Simulation summary

| formula | case | theory | remark | result |
|---|---|---|---|---|
| a-HfO₂ slab with 6.7 surface OH per nm² | reaction Hf(NMe2)4 → HfC8H24N4(H)* (in which the surface's O-H bond parts, with what it took from the surface in brackets; Hf(NMe2)4 = tetrakis(dimethylamido)hafnium) at a full inhibitor layer of butyl(dimethylamino)dimethylsilane (bound by SiMe2(nBu)(NMe2) + H* → SiC6H15* + C2H7N; 2.5 per nm²), less one molecule per cell,, 1.19 nm² supercell, gas pressure 10 Pa | transition-state theory on optB88-vdW//r²SCAN+rVV10 | not checked against measurements; one patch of a glass that a learned potential made; the product can fall back, so it assumes a further step that takes 1 s; with estimated vibrations | lg(r_net / s⁻¹) per site, competing pathways excluded, T = 150 °C -1.2; lg(r_net / s⁻¹) per site, competing pathways excluded, T = 250 °C -5.0; lg(r_net / s⁻¹) per site, competing pathways excluded, T = 350 °C -7.5 |
| clean Ru(0001) | reaction [C8H17S]* + Ru(EtCp)2 → EtCp* + [C8H17S]Ru(EtCp) (Ru(EtCp)2 = bis(ethylcyclopentadienyl)ruthenium) at a full inhibitor layer of 1-octanethiol (bound by OctSH → C8H17S* + ½ H2; 5.7 per nm²), less one molecule per cell,, 1.57 nm² supercell, gas pressure 10 Pa | transition-state theory on optB88-vdW//r²SCAN+rVV10 | not checked against measurements; a higher saddle may lie on the way; an inhibitor lifts off the surface, over an unknown barrier; from a constrained structure, not a true saddle; includes a rearrangement of the surface; the reference layer relaxed to a lower form; the top may be a constrained point on the way into the layer; with estimated vibrations | lg(r_net / s⁻¹) per site, competing pathways excluded, T = 150 °C -30.2; lg(r_net / s⁻¹) per site, competing pathways excluded, T = 250 °C -25.0; lg(r_net / s⁻¹) per site, competing pathways excluded, T = 350 °C -21.4 |
| bare W(110) | reaction WOCl4 → WOCl3* + Cl* at a full inhibitor layer of butanethiol (bound by BuSH → C4H9S* + ½ H2; 6.1 per nm²), 1.48 nm² cell, gas at 10 Pa | transition-state theory on rev-vdW-DF2//r²SCAN+rVV10 | not checked against measurements; from a constrained structure, not a true saddle; the adsorbed precursor is ionized, so this holds only at about one per cell; the inhibitors move aside, over an unknown barrier; the top may be a constrained point on the way into the layer; the top of the way in, as none of the reaction's own was located; with estimated vibrations | lg(r_net / s⁻¹) per site, competing pathways excluded, T = 250 °C -28.1; lg(r_net / s⁻¹) per site, competing pathways excluded, T = 400 °C -22.0; lg(r_net / s⁻¹) per site, competing pathways excluded, T = 550 °C -18.1 |
| clean Cu(111) | reaction HfCl4 → HfCl3* + Cl* at a full inhibitor layer of CF3C2H4SH (bound by CF3C2H4SH → C3H4SF3* + ½ H2; 6.1 per nm²), 1.48 nm² supercell, gas pressure 10 Pa | transition-state theory on optB88-vdW//r²SCAN+rVV10 | not checked against measurements; a higher saddle may lie on the way; a surface atom is drawn up, over an unknown barrier; an unconfirmed saddle; the product can fall back, so it assumes a further step that takes 1 s; with estimated vibrations | lg(r_net / s⁻¹) per site, competing pathways excluded, T = 150 °C -40.9; lg(r_net / s⁻¹) per site, competing pathways excluded, T = 250 °C -35.4; lg(r_net / s⁻¹) per site, competing pathways excluded, T = 350 °C -31.7 |
| clean TiN (100) facet | reaction CCTBA → Co2(CO)6* + C6H10* (CCTBA = dicobalt hexacarbonyl tert-butylacetylene) at a full inhibitor layer of butanethiol (bound by BuSH → C4H9S* + ½ H2; 5.6 per nm²), less one molecule per cell,, 1.78 nm² supercell, gas pressure 10 Pa | transition-state theory on r²SCAN+rVV10 | not checked against measurements; a surface atom is drawn up, over an unknown barrier; from a constrained structure, not a true saddle; its electronic state is in doubt; the final products' energy is unknown; the inhibitors move aside, over an unknown barrier; the reference layer relaxed to a lower form; with estimated vibrations | lg(r_net / s⁻¹) per site, competing pathways excluded, T = 150 °C -79.8; lg(r_net / s⁻¹) per site, competing pathways excluded, T = 250 °C -65.0; lg(r_net / s⁻¹) per site, competing pathways excluded, T = 350 °C -54.9 |
| low-cristobalite SiO₂(101) carrying 4.9 surface-bound Cl per nm² | reaction RuCp2 → Ru(C5H5)* + C5H5* (opening one of the surface's Si-O bonds; RuCp2 = bis(cyclopentadienyl)ruthenium), 1.63 nm² supercell, gas pressure 10 Pa | transition-state theory on optB88-vdW//r²SCAN+rVV10 | r2SCAN+rVV10 missed its lab check on sticking probabilities; other bonds change too; the product can fall back, so it assumes a further step that takes 1 s; with estimated vibrations | lg(r_net / s⁻¹) per site, competing pathways excluded, T = 150 °C -72.7; lg(r_net / s⁻¹) per site, competing pathways excluded, T = 250 °C -61.1; lg(r_net / s⁻¹) per site, competing pathways excluded, T = 350 °C -53.3; lg(r_net / s⁻¹) per site, competing pathways excluded, T = 450 °C -47.6 |
| model of the native oxide film on cobalt, wurtzite CoO(0001) with bridging OH at a surface density of 5.7 nm⁻² | reaction O-H* + RuCpEt(CO)2 → O-RuEt(CO)2* + CpH (RuCpEt(CO)2 = dicarbonyl(cyclopentadienyl)(ethyl)ruthenium), 1.40 nm² supercell, gas pressure 10 Pa | transition-state theory on rev-vdW-DF2//r²SCAN+rVV10 | this method missed its lab check on sticking probabilities; this method nearly closes the oxide's gap | lg(r_net / s⁻¹) per site, competing pathways excluded, T = 150 °C -8.1; lg(r_net / s⁻¹) per site, competing pathways excluded, T = 250 °C -6.9; lg(r_net / s⁻¹) per site, competing pathways excluded, T = 350 °C -6.1; lg(r_net / s⁻¹) per site, competing pathways excluded, T = 450 °C -5.5 |
| clean Pt(111) | reaction Ru(acac)2(CO)2 → C12H13O6Ru* + H* (by C-H scission; Ru(acac)2(CO)2 = bis(acetylacetonato)dicarbonylruthenium), 1.67 nm² supercell, gas pressure 10 Pa | transition-state theory on optB88-vdW//r²SCAN+rVV10 | r2SCAN+rVV10 missed its lab check on sticking probabilities; assumes that the H is carried off; its electronic state is in doubt; the adsorbed molecule has a nearly broken bond | lg(r_net / s⁻¹) per site, competing pathways excluded, T = 150 °C 2.7; lg(r_net / s⁻¹) per site, competing pathways excluded, T = 250 °C 4.0; lg(r_net / s⁻¹) per site, competing pathways excluded, T = 350 °C 4.0; lg(r_net / s⁻¹) per site, competing pathways excluded, T = 450 °C 4.0 |
| AlN(0001), with NH2 on three in four of the top Al atoms and NH3 on the rest, carrying the product of N-H* + MoO2Br2 → N-MoO2Br* + HBr | reaction MoO2Br* + H2 → MoHOBr(OH)*, 1.00 nm² cell, gas at 10 Pa | transition-state theory on rev-vdW-DF2//r²SCAN+rVV10 | not checked against measurements; the adsorbed and transition states count from slightly different forms of the surface; the polar slab has an unscreened field; the precursor's own reaction is doubtful; the product can fall back, so it assumes a further step that takes 1 s; the reference surface relaxed to a lower form; with estimated vibrations | lg(r_net / s⁻¹) per site, competing pathways excluded, T = 150 °C -21.1; lg(r_net / s⁻¹) per site, competing pathways excluded, T = 250 °C -19.0; lg(r_net / s⁻¹) per site, competing pathways excluded, T = 350 °C -17.6; lg(r_net / s⁻¹) per site, competing pathways excluded, T = 450 °C -16.6 |
| Si(100)-(2×1), with one NH2 and one H on each dimer, and every NH2 on the same side of the row | reaction MoO2Cl2 → MoOCl2* + O*, 1.18 nm² cell, gas at 10 Pa | transition-state theory on optB88-vdW//r²SCAN+rVV10 | r2SCAN+rVV10 missed its lab check on sticking probabilities; an approximate top, which may be no true saddle; its electronic state is in doubt; with estimated vibrations | lg(r_net / s⁻¹) per site, competing pathways excluded, T = 150 °C 3.0; lg(r_net / s⁻¹) per site, competing pathways excluded, T = 250 °C 2.0; lg(r_net / s⁻¹) per site, competing pathways excluded, T = 350 °C 1.4; lg(r_net / s⁻¹) per site, competing pathways excluded, T = 450 °C 0.0 |
| bare cubic TaN(100), distorted | reaction Ru(EtCp)(dmpd) → Ru(EtCp)* + dmpd* (Ru(EtCp)(dmpd) = (2,4-dimethylpentadienyl)(ethylcyclopentadienyl)ruthenium), 1.54 nm² cell, gas at 10 Pa | transition-state theory on r²SCAN+rVV10 | this method missed its lab check on sticking probabilities; a higher saddle may lie on the way; a structure isn't fully relaxed; an unconfirmed saddle; crowded by its periodic images; its electronic state is in doubt; the adsorbed molecule has a nearly broken bond; the ideal slab's distortion is peculiar to this cell; with estimated vibrations | lg(r_net / s⁻¹) per site, competing pathways excluded, T = 150 °C -8.6; lg(r_net / s⁻¹) per site, competing pathways excluded, T = 250 °C -4.4; lg(r_net / s⁻¹) per site, competing pathways excluded, T = 350 °C -1.5; lg(r_net / s⁻¹) per site, competing pathways excluded, T = 450 °C 0.5 |
| disordered RuO2 layer on Ru(0001), with 3.8 OH per nm² (a model of ruthenium's native oxide) | reaction C3H9OSi* + H2O → C3H10OSi + OH* at a full inhibitor layer of (dimethylamino)trimethylsilane (bound by SiMe3(NMe2) + H* → SiC3H9* + C2H7N; 2.5 per nm²), 1.57 nm² cell, gas at 10 Pa | transition-state theory on optB88-vdW//r²SCAN+rVV10 | r2SCAN+rVV10 missed its lab check on layers' densities and losses; a higher saddle may lie on the way; a structure isn't fully relaxed; its electronic state is in doubt; one patch of a glass that a learned potential made; the loss may only thin the layer | lg(r_net / s⁻¹) per site, competing pathways excluded, T = 150 °C -3.8; lg(r_net / s⁻¹) per site, competing pathways excluded, T = 250 °C -3.0; lg(r_net / s⁻¹) per site, competing pathways excluded, T = 350 °C -2.5; lg(r_net / s⁻¹) per site, competing pathways excluded, T = 450 °C -2.1 |
| a-WO₃ (4.1 OH nm⁻²), modelling the native oxide of tungsten, bearing the surface product of O-H* + MoO₂Br₂ → O-MoO₂Br* + HBr | reaction MoO2Br* + H2 → MoHOBr(OH)*, 1.46 nm² supercell, gas pressure 10 Pa | transition-state theory on ωB97M-V//r²SCAN+rVV10 | not checked against measurements; one patch of a glass that a learned potential made; the product can fall back, so it assumes a further step that takes 1 s; with estimated vibrations | lg(r_net / s⁻¹) per site, competing pathways excluded, T = 150 °C -14.9; lg(r_net / s⁻¹) per site, competing pathways excluded, T = 250 °C -13.0; lg(r_net / s⁻¹) per site, competing pathways excluded, T = 350 °C -12.8; lg(r_net / s⁻¹) per site, competing pathways excluded, T = 450 °C -12.6 |
| β-Si3N4(0001) with 6.0 OH and 6.0 NH per nm², carrying the product of O-H* + RuCp2 → O-Ru(C5H5)* + CpH | reaction Ru(C5H5)* + H2 → RuH(C5H5)* + H* (with that H on an atom that held the fragment), 1.50 nm² supercell, gas pressure 10 Pa | transition-state theory on optB88-vdW//r²SCAN+rVV10 | not checked against measurements; a higher saddle may lie on the way; an unconfirmed saddle; from a constrained structure, not a true saddle; the product can fall back, so it assumes a further step that takes 1 s; the slab has a lower form | lg(r_net / s⁻¹) per site, competing pathways excluded, T = 150 °C -12.7; lg(r_net / s⁻¹) per site, competing pathways excluded, T = 250 °C -12.4; lg(r_net / s⁻¹) per site, competing pathways excluded, T = 350 °C -12.2; lg(r_net / s⁻¹) per site, competing pathways excluded, T = 450 °C -12.1 |
| NiSi(010) (bare, space group Pnma, shortest axis b) | reaction Hf(NMe2)4 → C8H23HfN4* + H* (by C-H scission; Hf(NMe2)4 = tetrakis(dimethylamido)hafnium) at a full inhibitor layer of aniline (bound by aniline → C6H6N* + H*; 2.7 per nm²), less one molecule per cell,, 1.13 nm² supercell, gas pressure 10 Pa | transition-state theory on optB88-vdW//r²SCAN+rVV10 | not checked against measurements; an unconfirmed saddle; assumes that the H is carried off; the slab has a lower form; with estimated vibrations | lg(r_net / s⁻¹) per site, competing pathways excluded, T = 150 °C -9.8; lg(r_net / s⁻¹) per site, competing pathways excluded, T = 250 °C -9.3; lg(r_net / s⁻¹) per site, competing pathways excluded, T = 350 °C -9.1 |
| a-Al₂O₃ slab with 7.2 surface OH per nm² | reaction O-[C8H11O2Si]* + MoCl5 → O-MoCl4* + [C8H11O2Si]Cl at a full inhibitor layer of trimethoxy(phenyl)silane (bound by SiPh(OMe)3 + H* → SiC8H11O2* + CH4O; 1.8 per nm²), 1.11 nm² supercell, gas pressure 10 Pa | transition-state theory on r²SCAN+rVV10 | not checked against measurements; a product has no bond to the surface, and might desorb; an unconfirmed saddle; one patch of a glass that a learned potential made; other bonds change too; the separated products may be too high; the slab has a lower form; with estimated vibrations | lg(r_net / s⁻¹) per site, competing pathways excluded, T = 250 °C -1.3; lg(r_net / s⁻¹) per site, competing pathways excluded, T = 400 °C -1.2; lg(r_net / s⁻¹) per site, competing pathways excluded, T = 550 °C -1.2 |
| (110) face of molybdenum with a half monolayer of atomic oxygen adsorbed in threefold hollow positions (2×1 periodicity) | reaction RuCp2 → Ru(C5H5)* + C5H5* (RuCp2 = bis(cyclopentadienyl)ruthenium), 1.12 nm² supercell, gas pressure 10 Pa | transition-state theory on optB88-vdW//r²SCAN+rVV10 | r2SCAN+rVV10 missed its lab check on sticking probabilities; a higher saddle may lie on the way; the product can fall back, so it assumes a further step that takes 1 s; with estimated vibrations | lg(r_net / s⁻¹) per site, competing pathways excluded, T = 150 °C -3.7; lg(r_net / s⁻¹) per site, competing pathways excluded, T = 250 °C -3.2; lg(r_net / s⁻¹) per site, competing pathways excluded, T = 350 °C -4.4; lg(r_net / s⁻¹) per site, competing pathways excluded, T = 450 °C -5.6 |
| hydroxylated (0001) surface of hexagonal La₂O₃ with 10.0 OH groups per nm² | reaction [C6H5N]H* + Hf(NMe2)4 → [C6H5N]Hf(NMe2)3* + HNMe2 (Hf(NMe2)4 = tetrakis(dimethylamido)hafnium) at a full inhibitor layer of aniline (bound by aniline + OH* → C6H6N* + H2O; 3.3 per nm²), 1.20 nm² supercell, gas pressure 10 Pa | transition-state theory on r²SCAN+rVV10 | not checked against measurements; a higher saddle may lie on the way; an unconfirmed saddle; other bonds change too; the slab has a lower form; the surface has many forms, and lower ones may exist; the true top may be higher; with estimated vibrations | lg(r_net / s⁻¹) per site, competing pathways excluded, T = 150 °C -18.4; lg(r_net / s⁻¹) per site, competing pathways excluded, T = 250 °C -16.2; lg(r_net / s⁻¹) per site, competing pathways excluded, T = 350 °C -14.7 |
| clean Co(0001) | reaction CoCp2 → Co(C5H5)* + C5H5* (CoCp2 = bis(cyclopentadienyl)cobalt) at a full inhibitor layer of butanethiol (bound by BuSH → C4H9S* + ½ H2; 6.1 per nm²), 1.47 nm² supercell, gas pressure 10 Pa | transition-state theory on r²SCAN+rVV10 | not checked against measurements; a surface atom is drawn up, over an unknown barrier; from a constrained structure, not a true saddle; the final products' energy is unknown; with estimated vibrations | lg(r_net / s⁻¹) per site, competing pathways excluded, T = 150 °C -48.6; lg(r_net / s⁻¹) per site, competing pathways excluded, T = 250 °C -39.5; lg(r_net / s⁻¹) per site, competing pathways excluded, T = 350 °C -33.4 |
| amorphous MoO₃ with an OH density of 4.1 nm⁻², as a model of native Mo oxide | reaction O-H* + Ru(EtCp)2 → O-Ru(EtCp)* + EtCpH (Ru(EtCp)2 = bis(ethylcyclopentadienyl)ruthenium) at a full inhibitor layer of bis(dimethylamino)dimethylsilane (bound by SiMe2(NMe2)2 + H* → SiC4H12N* + C2H7N; 2.0 per nm²), 1.46 nm² supercell, gas pressure 10 Pa | transition-state theory on rev-vdW-DF2//r²SCAN+rVV10 | not checked against measurements; a higher saddle may lie on the way; a spectator ligand has slipped on or left its metal; a structure isn't fully relaxed; no saddle was found; one patch of a glass that a learned potential made; the products lie above the transition state; with estimated vibrations | lg(r_net / s⁻¹) per site, competing pathways excluded, T = 150 °C -23.8; lg(r_net / s⁻¹) per site, competing pathways excluded, T = 250 °C -19.4; lg(r_net / s⁻¹) per site, competing pathways excluded, T = 350 °C -16.3 |